* Mo(110), with half a layer of O in threefold hollows (2×1), gain peak (mostly the up-and-down vibration of H bonded to three Mo) in the infrared difference spectrum (after less before, reacting groups only, field normal to the surface, 20 cm-1 line width) of the step H2O → OH* + H* (H2O dissociates at a bond to H), 1.1 nm² cell: r2SCAN+rVV10 (remark: not checked against measurements; the product may have lower forms) IR intensity increase ΔI per cell, as one line of the same peak height 2.4 km/mol